First-principles data

We ran harmonic transition-state theory on RPBE//rev-vdW-DF2 on the reaction Ru(C2H5)Cp(CO)2* → Ru(C2H5)Cp(CO)* + CO* on Ru(0001) precovered with 10.1 H per nm² (cell cross-section 1.59 nm^2) (remark: the search may have missed a lower arrangement of the layer; may be too fast, as any rise to the separated fragments isn't counted) and found that its log₁₀ of the forward rate constant k_f (s⁻¹) at 200 °C is 11.1, its log₁₀ of the forward rate constant k_f (s⁻¹) at 300 °C is 11.3, its log₁₀ of the forward rate constant k_f (s⁻¹) at 400 °C is 11.5 and its decadic logarithm of the reactive sticking coefficient at 300 °C in the absence of blocking by the layer is -8.1.